t-Hf₀.₅Zr₀.₅O₂ (101) slab in vacuum (P42/nmc, 6 cation layers), indexed on a 3.6 × 3.6 × 5.2 Å cell, Hf and Zr in alternate planes, bare, doped with 2 N for O and 1 O vacancy per 45 Å² cell, dopants in the middle layers by one-shot HSE06 on r2SCAN+rVV10 orbitals and geometries (remark: not checked against measurements; the doped film is only metastable; the k-mesh can miss a band edge) → ionization energy of the surface with the higher vacuum level 7.38 eV, ionisation energy on the lower-vacuum-level side 6.88 eV, electron affinity referenced to the higher of the slab's two vacuum levels 2.66 eV, electron affinity (EA) on the lower-vacuum-level side 2.17 eV, calculated electronic band gap (counting any surface states) 4.72 eV
freestanding ZrO₂ membrane with (111) faces and 5 cation layers, derived from the polar oIII polymorph (Pca2_1), polar along c, each face carrying 1 HCl per 46 Å² surface cell by r2SCAN+rVV10 (remark: not checked against measurements; it may have no barrier to the lower form; sensitive to the arrangement of H; only metastable; the k-mesh can miss a band edge) → IP of the P+ surface 5.30 eV, ionisation energy at the polarisation's negative face 7.81 eV, E_vac − E_CBM at the positive polar face 2.60 eV, electron affinity χ of the negatively poled surface 5.11 eV, calculated electronic band gap (counting any surface states) 2.70 eV
freestanding HfO₂ membrane with (010) faces and 6 cation layers, derived from the polar oIII polymorph (Pca2_1), polar along c, each face carrying 1 H₂O per 26 Å² surface cell by one-shot HSE06 on r2SCAN+rVV10 orbitals and geometries (remark: not checked against measurements; sensitive to the arrangement of H; the k-mesh can miss a band edge) → average ionization potential of the two surfaces 7.60 eV, depth of the conduction band minimum below the vacuum level, averaged over both faces 1.47 eV, calculated electronic band gap (counting any surface states) 6.13 eV